First-principles data

When amorphous S-Si (33 at.% Si, balance S) is calculated with r2SCAN+rVV10 (remark: a learned potential made the glass), the specific heat capacity in the harmonic approximation at 500 K is 0.747 J/(g K) and the specific heat capacity in the harmonic approximation at 600 K is 0.766 J/(g K).

When amorphous B78Si13H9 at 1.985 g/cm³ is calculated with r2SCAN+rVV10 (remark: a learned potential made the glass), the specific heat capacity in the harmonic approximation at 100 K is 0.214 J/(g K), the specific heat capacity in the harmonic approximation at 150 K is 0.440 J/(g K), the specific heat capacity in the harmonic approximation at 200 K is 0.677 J/(g K), the specific heat capacity in the harmonic approximation at 250 K is 0.895 J/(g K), the specific heat capacity in the harmonic approximation at 300 K is 1.08 J/(g K) and the specific heat capacity in the harmonic approximation at 400 K is 1.36 J/(g K).

When amorphous tantalum silicon aluminum lanthanum oxide (Si/(Ta+Si+Al+La) = 0.3, Al/(Ta+Si+Al+La) = 0.08, La/(Ta+Si+Al+La) = 0.08) is calculated with r2SCAN+rVV10 (remark: a learned potential made the glass), the specific heat capacity in the harmonic approximation at 100 K is 0.152 J/(g K), the specific heat capacity in the harmonic approximation at 150 K is 0.223 J/(g K), the specific heat capacity in the harmonic approximation at 200 K is 0.280 J/(g K), the specific heat capacity in the harmonic approximation at 250 K is 0.324 J/(g K), the specific heat capacity in the harmonic approximation at 300 K is 0.359 J/(g K) and the specific heat capacity in the harmonic approximation at 400 K is 0.408 J/(g K).

We ran r2SCAN+rVV10 on amorphous zirconium yttrium oxide (Zr0.81Y0.19O1.905) (remark: a learned potential made the glass) and found that its specific heat capacity in the harmonic approximation at 500 K is 0.537 J/(g K) and its specific heat capacity in the harmonic approximation at 600 K is 0.554 J/(g K).

We ran r2SCAN+rVV10 on amorphous SiAlON (32.1 at.% Si, 9 at.% Al, 21.2 at.% O and 37.7 at.% N) (remark: a learned potential made the glass) and found that its specific heat capacity in the harmonic approximation at 100 K is 0.189 J/(g K), its specific heat capacity in the harmonic approximation at 150 K is 0.344 J/(g K), its specific heat capacity in the harmonic approximation at 200 K is 0.486 J/(g K), its specific heat capacity in the harmonic approximation at 250 K is 0.609 J/(g K), its specific heat capacity in the harmonic approximation at 300 K is 0.713 J/(g K) and its specific heat capacity in the harmonic approximation at 400 K is 0.867 J/(g K).

When amorphous silicon yttrium germanium oxide (Y/(Si+Y+Ge) = 0.15, Ge/(Si+Y+Ge) = 0.11) is calculated with r2SCAN+rVV10 (remark: a learned potential made the glass), the specific heat capacity in the harmonic approximation at 500 K is 0.808 J/(g K) and the specific heat capacity in the harmonic approximation at 600 K is 0.856 J/(g K).

When amorphous Sb36Te34Se30 is calculated with r2SCAN+rVV10 (remark: a learned potential made the glass), the specific heat capacity in the harmonic approximation at 500 K is 0.223 J/(g K) and the specific heat capacity in the harmonic approximation at 600 K is 0.223 J/(g K).

When amorphous ZTO (Zn:Sn = 67:33) is calculated with r2SCAN+rVV10 (remark: a learned potential made the glass), the specific heat capacity in the harmonic approximation at 100 K is 0.199 J/(g K), the specific heat capacity in the harmonic approximation at 150 K is 0.288 J/(g K), the specific heat capacity in the harmonic approximation at 200 K is 0.355 J/(g K), the specific heat capacity in the harmonic approximation at 250 K is 0.404 J/(g K), the specific heat capacity in the harmonic approximation at 300 K is 0.439 J/(g K) and the specific heat capacity in the harmonic approximation at 400 K is 0.482 J/(g K).

We ran r2SCAN+rVV10 on amorphous HfAlZrON (19.5 at.% Hf, 11.5 at.% Al, 8.8 at.% Zr, 33.1 at.% O and 27.1 at.% N) (remark: a learned potential made the glass) and found that its specific heat capacity in the harmonic approximation at 500 K is 0.397 J/(g K) and its specific heat capacity in the harmonic approximation at 600 K is 0.413 J/(g K).

We ran r2SCAN+rVV10 on amorphous IGZO (Zn:Ga:In = 79:13:8) (remark: a learned potential made the glass) and found that its specific heat capacity in the harmonic approximation at 100 K is 0.228 J/(g K), its specific heat capacity in the harmonic approximation at 150 K is 0.322 J/(g K), its specific heat capacity in the harmonic approximation at 200 K is 0.392 J/(g K), its specific heat capacity in the harmonic approximation at 250 K is 0.443 J/(g K), its specific heat capacity in the harmonic approximation at 300 K is 0.479 J/(g K) and its specific heat capacity in the harmonic approximation at 400 K is 0.523 J/(g K).

When amorphous Al30Mg28Si27Zr15 oxynitride with 50% N is calculated with r2SCAN+rVV10 (remark: a learned potential made the glass), the specific heat capacity in the harmonic approximation at 100 K is 0.211 J/(g K), the specific heat capacity in the harmonic approximation at 150 K is 0.359 J/(g K), the specific heat capacity in the harmonic approximation at 200 K is 0.486 J/(g K), the specific heat capacity in the harmonic approximation at 250 K is 0.590 J/(g K), the specific heat capacity in the harmonic approximation at 300 K is 0.671 J/(g K) and the specific heat capacity in the harmonic approximation at 400 K is 0.784 J/(g K).

We ran r2SCAN+rVV10 on amorphous lanthanum lead oxide (Pb/(La+Pb) = 0.5) (remark: a learned potential made the glass; the cells have voids) and found that its specific heat capacity in the harmonic approximation at 100 K is 0.149 J/(g K), its specific heat capacity in the harmonic approximation at 150 K is 0.195 J/(g K), its specific heat capacity in the harmonic approximation at 200 K is 0.224 J/(g K), its specific heat capacity in the harmonic approximation at 250 K is 0.243 J/(g K), its specific heat capacity in the harmonic approximation at 300 K is 0.255 J/(g K) and its specific heat capacity in the harmonic approximation at 400 K is 0.269 J/(g K).

When amorphous tantalum tungsten germanium titanium oxide (W/(Ta+W+Ge+Ti) = 0.26, Ge/(Ta+W+Ge+Ti) = 0.17, Ti/(Ta+W+Ge+Ti) = 0.09) is calculated with r2SCAN+rVV10 (remark: a learned potential made the glass; the cells have voids), the specific heat capacity in the harmonic approximation at 100 K is 0.146 J/(g K), the specific heat capacity in the harmonic approximation at 150 K is 0.211 J/(g K), the specific heat capacity in the harmonic approximation at 200 K is 0.262 J/(g K), the specific heat capacity in the harmonic approximation at 250 K is 0.301 J/(g K), the specific heat capacity in the harmonic approximation at 300 K is 0.331 J/(g K) and the specific heat capacity in the harmonic approximation at 400 K is 0.371 J/(g K).

When Fe-Co-Hf glass (21 at.% Co and 20 at.% Hf, balance Fe) is calculated with r2SCAN (remark: a learned potential made the glass), the specific heat capacity in the harmonic approximation at 100 K is 0.184 J/(g K), the specific heat capacity in the harmonic approximation at 150 K is 0.237 J/(g K), the specific heat capacity in the harmonic approximation at 200 K is 0.263 J/(g K), the specific heat capacity in the harmonic approximation at 250 K is 0.277 J/(g K), the specific heat capacity in the harmonic approximation at 300 K is 0.286 J/(g K) and the specific heat capacity in the harmonic approximation at 400 K is 0.294 J/(g K).

We ran r2SCAN on Fe-B-Ge glass (25 at.% B and 11 at.% Ge, balance Fe) (remark: a learned potential made the glass) and found that its specific heat capacity in the harmonic approximation at 500 K is 0.500 J/(g K) and its specific heat capacity in the harmonic approximation at 600 K is 0.510 J/(g K).

When amorphous zirconium aluminum lanthanum titanium oxide (Al/(Zr+Al+La+Ti) = 0.26, La/(Zr+Al+La+Ti) = 0.26, Ti/(Zr+Al+La+Ti) = 0.12) is calculated with r2SCAN+rVV10 (remark: a learned potential made the glass), the specific heat capacity in the harmonic approximation at 500 K is 0.554 J/(g K) and the specific heat capacity in the harmonic approximation at 600 K is 0.573 J/(g K).